DFT results

| compound | symmetry | functional | volume [Å³/atom] |
|---|---|---|---|
| LaCaC$_{4}$ | C2/m, no. 12 | r2SCAN | 16 |
| K3Pt5Ge | Imma | r2SCAN | 19 |
| MnPbCs$_{4}$S$_{4}$ | I-4, no. 82 | PBE | 35 |
| Rb4Ti4Si3O16 | R3m | r2SCAN | 17 |